Calculated properties

We ran LC-ωPBE on a Ge_2Si≡Ge• centre near the interface of SiO<sub>2</sub> on relaxed Si<sub>0.25</sub>Ge<sub>0.75</sub>(001) (0.5 Å into the Si0.25Ge0.75 from interface 2, total charge 0, reaction: Ge• + HCl → Ge-Cl + H) (remark: one path at one site in one model; not checked against measurements) and found that its reaction energy (final less initial state) is 1.12 eV. When the reactant complex of the gas-phase ligand exchange Zr(CH3)2Cl2 + Al(CH3)3 → Zr(CH3)3Cl + Al(CH3)2Cl (singlet) is calculated with PW6B95-D3(BJ)//ωB97X-D3(BJ) (remark: not checked against measurements), the enthalpy at 298 K relative to the separated reactants is -87.3 kJ/mol. We ran DFT-PBEsol on B transport along the Σ5 (001) twist grain boundary in fcc Rh (remark: the same calculation in r2SCAN missed its lab check; may depend on the cell's width) and found that its migration barrier of the interstitial B (along [-130]) is 1.47 eV. When a capacitor at V = 0 (film: wurtzite Zn<sub>0.67</sub>Mg<sub>0.33</sub>O (0001), both electrodes: TiC (111) with C termination) (8 cation planes thick, ordered alloy with zigzag chains of the rarer cation, rock-salt TiC strained to fit the film, single domain, at the interface that the polarization points toward) is calculated with r2SCAN+rVV10 (remark: not checked against measurements; the electrode is strained by up to 6.1%; an electrode reconstructed; an interface reacted; the film reconstructed here), the distance from the film's outermost cations to the electrode's first plane is 0.72 Å, the buckling of the electrode's first plane is 2.13 Å, the Bader charge of the nearer half of the electrode is 2.20 e/nm², the mean Bader charge of the film's outermost O is -1.39 e and the greatest height of the film's O beyond its outermost cations is 2.02 Å. We ran r2SCAN+rVV10 on the reaction NiCl2(py)2* + 2 H* (on O) → Ni vacancy holding 2 H + NiCl2(py)2(g) (py = pyridine) at a top Ni atom (originally bonded to 5 O) on bare NiO(100) (1.38 nm² cell) (remark: not checked against measurements; a structure isn't fully relaxed; another spin state is close in energy) and found that its desorption energy of the etch product is 2.70 eV. We ran RPBE//r2SCAN+rVV10 on the ligand transfer F* + AlCl3 → Cl* + AlFCl2, which hands Cl to a top Hf atom (originally bonded to 5 F and 3 O) on fluorinated m-HfO<sub>2</sub>(-111) with 18.3 F/nm² (cell area 1.31 nm²) (remark: not checked against measurements; other bonds change too; the starting site has a lower form; the surface is metastable, as it has a lower form) and found that its reaction energy (from the most strongly bound state found to the separated products) is 0.47 eV. We ran DFT-r2SCAN on In on Sn's site next to N on O's site in rutile SnO2 [P42/mnm] (charge +3, C1 symmetry) and found that its mean distance from N to 2 O neighbours (for the defect's N) is 1.361 Å and its net spin moment is 1 μB. When gaseous GeF2(NH2) (name: amidodifluorogermanium) is calculated with G0W0@ωB97X-D3(BJ)//ωB97X-D3(BJ) (remark: not checked against measurements), the binding energy of occupied level 7 (counted from the highest, with levels of like energy grouped) is 15.2 eV, the binding energy of occupied level 8 (counted from the highest, with levels of like energy grouped) is 15.7 eV, the binding energy of occupied level 9 (counted from the highest, with levels of like energy grouped) is 16.0 eV, the binding energy of occupied level 10 (counted from the highest, with levels of like energy grouped) is 16.2 eV, the binding energy of occupied level 11 (counted from the highest, with levels of like energy grouped) is 17.8 eV and the binding energy of occupied level 12 (counted from the highest, with levels of like energy grouped) is 19.0 eV. When the reaction Ge-S + H2S → Ge-SH + H-S of one molecule with one Ge-S bond in GeS<sub>2</sub> with an amorphous structure (lowest-lying among such bonds considered) is calculated with PBE0-D3(BJ) on r2SCAN+rVV10 geometries (remark: barely checked against measurements; a learned potential made the glass; probably about 0.2 eV too low, to judge by coupled cluster on molecules; the attacked bond doesn't fully break), the transition-state energy (relative to the free gas and the empty glass) is -0.35 eV. We ran ωB97M-V/SMD//B3LYP-D4 with 12 explicit outer waters on the aqueous equilibrium [Ce(C<sub>3</sub>H<sub>2</sub>O<sub>4</sub>)<sub>2</sub>(H<sub>2</sub>O)<sub>4</sub>]⁻ ⇌ [Ce(C<sub>3</sub>H<sub>2</sub>O<sub>4</sub>)<sub>2</sub>(OH)(H<sub>2</sub>O)<sub>2</sub>]²⁻ + H<sub>2</sub>O + H⁺ (ligand, in any protonation state: malonate) (remark: this method missed its lab check; the method's mean absolute error on like measurements is 1.6 log units) and found that its pKa at 25 °C is 13.6 and its standard Gibbs energy of reaction at 25 °C is 77.7 kJ/mol. When an O atom (bonded to 1 In, 1 Ga and 1 Zn; 3.72 Å from the defect) at an O vacancy with one H 3.6 Å away (charge -1; as H on metal; the missing O was bonded to 2 In and 1 Zn; the metals nearest to the vacant site are In at 1.6 Å, In at 2.1 Å, In at 2.2 Å, Zn at 2.6 Å and Zn at 3.1 Å) in amorphous multicomponent oxide with In, Ga and Zn cations in a mole ratio of 3:1:1 is calculated with DFT-r2SCAN (remark: such values missed their lab check; a learned potential made the glass; it may ionize in a larger cell; metals trap two of the electrons, and in HSE06 such forms are almost never as stable as charge +1), the quadrupole coupling C_Q of ¹⁷O is 4.17 MHz and the field-gradient asymmetry η is 0.62. When an O atom (bonded to 2 In and 2 Zn; 2.88 Å from the defect) at an O vacancy (charge 0; the missing O was bonded to 3 In; nearest metals In at 1.9 Å, In at 2.0 Å, In at 2.5 Å, Zn at 3.0 Å and Zn at 3.1 Å) in amorphous In-Zn oxide (In:Zn = 2:1) is calculated with HSE06 on r2SCAN geometries (remark: such values missed their lab check; a learned potential made the glass), the quadrupole coupling C_Q of ¹⁷O is 3.12 MHz. When an O atom (bonded to 2 In and 1 Zn; 1.58 Å from the defect) at interstitial H (charge -1; as a hydroxyl; nearest metals In at 2.5 Å, In at 2.5 Å, In at 2.7 Å, Zn at 2.8 Å and In at 2.9 Å) in indium zinc oxide (amorphous, 1 In per 1 Zn) is calculated with DFT-r2SCAN (remark: such values missed their lab check; a learned potential made the glass; it may ionize in a larger cell; metals trap two of the electrons, and in HSE06 such forms are almost never as stable as charge +1), the quadrupole coupling C_Q of ¹⁷O is 3.25 MHz and the field-gradient asymmetry η is 0.46. When the 9 O atoms (those within 4 Å of the defect) at an O vacancy (charge +2; the missing O was bonded to 1 In and 3 Zn; nearest metals Zn at 1.7 Å, Zn at 1.9 Å, Zn at 2.5 Å, In at 2.7 Å and Zn at 3.3 Å) in indium zinc oxide (amorphous, 1 In per 5 Zn) is calculated with DFT-r2SCAN (remark: not checked against measurements; a learned potential made the glass; includes a lasting rearrangement of the glass; without the cell's charged background, about 0.2 eV higher per unit of positive charge), the mean initial-state O 1s binding-energy shift (relative to the same atoms without the defect) is 0.24 eV. When the reaction Ir(EtCp)(cod)* → Ir(cyclo[CH2CH2CHCHCH2CHCHCH])(EtCp)* + H* on Ir(100) (cod: 1,5-cyclooctadiene) is calculated with rev-vdW-DF2, the C-H distance in the transition state (breaking bond) is 1.41 Å, the magnitude of the transition state's imaginary frequency (rigid slab) is 715 cm-1, the net Bader charge on the adsorbate in the transition state is 0.43 e and the zero-point correction to the forward barrier is -0.16 eV. When the reaction Si3H8* → SiH3SiH2* + SiH3* on Si-terminated NiSi2(111) precovered with 5.2 CH2CHCH2 per nm² (1.15 nm² cell) is calculated with harmonic transition-state theory on rev-vdW-DF2 (remark: this method missed its lab check on clean surfaces' barriers; the surface itself rearranges; the layer has a lower arrangement that the search missed; the search may have missed a lower arrangement of the layer; no saddle, and the path may rise further), the log10 of the forward rate constant in s⁻¹ (200 °C) is -16.0, the log10 of the forward rate constant in s⁻¹ (300 °C) is -10.6 and the log10 of the forward rate constant in s⁻¹ (400 °C) is -6.8. When layered hexagonal (held flat) AlN with Y on 33.3% of the cation sites (clamped to the wurtzite phase's (0001) plane at +3% biaxial strain, one quasi-random Al32Y16N48 cell) is calculated with r2SCAN+rVV10, the volume per cation site is 24.04 Å³, the c/a ratio is 1.357 and the mean in-plane stress (positive if tensile) is -6.4 GPa. When an F atom (in C4F5; bonded to C; F-C 1.30 Å) of reacted hexafluorobutadiene (split into F (on Ga) and C4F5 (on Ga and O)) on bare β-Ga<sub>2</sub>O<sub>3</sub> (010) surface (at a coverage of 0.73/nm²) is calculated with HSE06 ΔSCF on r2SCAN+rVV10 geometries (remark: not checked against measurements; the surface is metastable, as it has a lower form; other products may be lower), the core-level F 1s binding-energy shift (relative to F bonded to C in gaseous C4F6, F-C 1.31 Å) is -1.46 eV. We ran PBEsol ΔSCF on HSE06 geometries on a Si atom (bonded to 1 H at 1.68 Å, 3 Si at 2.33 to 2.34 Å and 1 Ge at 2.57 Å; bonded to the added H; 7.8 Å into the Si0.75Ge0.25 from the other interface) at interstitial H (charge -1; 7.8 Å into the Si0.75Ge0.25 from the interface) in a stack of pseudomorphic Si<sub>0.75</sub>Ge<sub>0.25</sub>/Si(001) (remark: atoms' shifts narrowly missed their lab check; one small model of the interface; the frozen core made Si's shifts 12% too large in test molecules) and found that its core-level Si 2p binding-energy shift (relative to the mean line inside the Si0.75Ge0.25 without the defect) is -0.37 eV, its initial-state part of the Si 2p shift (relative to the mean line inside the Si0.75Ge0.25 without the defect) is -0.40 eV and its final-state (screening) part of the Si 2p shift (relative to the mean line inside the Si0.75Ge0.25 without the defect) is 0.03 eV. We ran TASK on an O vacancy near the interface of amorphous Al2O3 on ZnO(11-20) (0.5 Å into the ZnO from interface 1) (remark: one site in one model; the same calculation in HSE06 missed its lab check) and found that its transition level above valence band of ZnO (+2/0) is 1.19 eV. When a molecule of N<sub>2</sub> occupying an interstice in an amorphous oxide of Ga and Zn in the atomic ratio 1:2 (void-adjacent site where it sits as molecular N<sub>2</sub> in charge state 0, one N bonded to Zn at 2.33 Å and the other to no metal, E<sub>F</sub> at the CBM, relative to N<sub>2</sub> gas) is calculated with DD-PBE0 (remark: a learned potential made the glass; not checked against measurements; without dispersion; one site in one model), the formation energy (charge 0) is 0.49 eV. When the reaction GeH3SiH3(g) → GeH3* + SiH3* (dissociative adsorption) at neighbouring atoms of two dimers in one row (bare Si and bare Si) on H-terminated Si(001)-(2×1) except at the reaction site (surface supercell of 2.36 nm²) is calculated with rev-vdW-DF2//r2SCAN+rVV10 (remark: r2SCAN+rVV10 missed its lab check on barriers), the activation barrier (from the adsorbed state) is 0.27 eV, the transition-state energy (relative to the separated reactants) is -0.36 eV and the overall barrier (largest rise from any state to a later one) is 0.27 eV. When ClF3 adsorbed on bare Ni(111) (coverage 1.20 per nm², reacted: split into Cl (on Ni) and 3 × F (on Ni), 3 Cl-F bonds opened) is calculated with r2SCAN+rVV10, the net Bader charge on the adsorbate's original atoms is -2.54 e, the work function change on adsorption is 0.55 eV and the magnitude of the adsorbate's Hirshfeld spin moment is 0.31 μB. When InP [P6<sub>3</sub>mc] (wurtzite, (0001)[1-100] shear, all other stress components relaxed) is calculated with DFT-r2SCAN, the true shear stress (at 21% shear strain) is 4.89 GPa, the true shear stress (at 24.5% shear strain) is 5.31 GPa, the true shear stress (at 28% shear strain) is 5.61 GPa, the true shear stress (at 31.5% shear strain) is 5.80 GPa, the true shear stress (at 35% shear strain) is 5.78 GPa and the true shear stress (at 38.5% shear strain) is 4.85 GPa.